{"compound": "GaBP2", "space_group": "P-4m2", "method": "CAM-B3LYP", "calculated widest gap near the Fermi level [eV]": 3.879, "calculated gap between filled and empty levels [eV]": 3.879}
{"compound": "BaEuH2Cl2", "space_group": "Imma", "method": "LDA+U", "largest spin moment on one atom [μB]": 6.755}
{"compound": "NaLiTe (1 0 0) surface", "space_group": "Pnma", "system": "11.4 Å film", "method": "DFT-HSE06", "calculated band gap [eV]": 2.39}
{"compound": "Sr2Pt3AuAs4", "space_group": "P-4m2", "system": "neutral strontium antisite on the gold site, 40-atom cell", "method": "HSEsol", "density of states within about 0.4 eV of the Fermi level [states/eV per atom]": 0.280}
{"compound": "MgSnIn4S8", "space_group": "R3m", "method": "r²SCAN+rVV10", "density of states within about 0.4 eV of the Fermi level [states/eV per atom]": 0.161}
{"compound": "BaCu2Al", "space_group": "P6_3/mmc", "method": "DFT-r2SCAN", "density of states within about 0.2 eV of the Fermi level [states/eV per atom]": 0.511}
{"compound": "Ti5Se4", "space_group": "I4/m", "system": "Ce substituting for Ti (12-fold site), 1 in 15", "method": "PBEsol+SOC", "density of states within about 0.4 eV of the Fermi level [states/eV per atom]": 0.755}
{"compound": "La3Au4Sn2", "space_group": "C2/m", "system": "(010) surface, 9.4 Å film", "method": "DFT-HSE06", "density of states within about 0.2 eV of the Fermi level [states/eV per atom]": 0.337}
{"compound": "Ni2Zr3Ge4 (0 1 0) surface", "space_group": "C2/m", "system": "8.0 Å film", "method": "DFT-r2SCAN", "work function [eV]": 4.29}
{"compound": "ordered GaTe0.25S0.75", "space_group": "Cm", "method": "rVV10", "bulk modulus [GPa]": 30}
{"compound": "V2Ir3Al", "space_group": "P4/mmm", "system": "tin incorporated on the aluminum sublattice, 1 in 4", "method": "DFT-r2SCAN", "density of states within about 0.4 eV of the Fermi level [states/eV per atom]": 0.749}
{"compound": "PbRuTeO6 (11-20) surface", "space_group": "P312", "system": "10.5 Å film", "method": "DFT-PBEsol", "largest spin moment on one atom [μB]": 1.104}
{"compound": "MoCoGa", "space_group": "I4mm", "method": "DFT-HSE06", "calculated band gap [eV]": 0.00}
{"compound": "Ti2Sn", "space_group": "I4/mmm", "system": "(001) surface, 18.0 Å film", "method": "BEEF-vdW", "density of states within about 0.2 eV of the Fermi level [states/eV per atom]": 1.687}
{"compound": "In3Ga4Sb7", "space_group": "P1", "system": "neutral Ga vacancy (site 1 of 4), 28-atom cell, from the pure elements", "method": "DFT-HSE06", "remark": "doubtful: it includes the strain energy of another functional's geometry", "defect formation energy [eV]": 2.85}
{"compound": "orthorhombic Sb2Se3", "space_group": "Pnma", "system": "phosphorus incorporated on the selenium sublattice (3-fold site), 1 in 24", "method": "PET-MAD-S 1.6+D3(BJ) (machine-learned potential)", "substitution energy [eV]": 1.15}